First-principles data

## L12 Al3Sc Σ5 (210)[001] symmetric tilt boundary with Ag replacing Al, areal solute density 0.89 atoms/nm²
RPBE results
remark: not checked against measurements
segregation energy from the same sort of site in bulk Al3Sc (negative if bound) (most stable site): -0.49 eV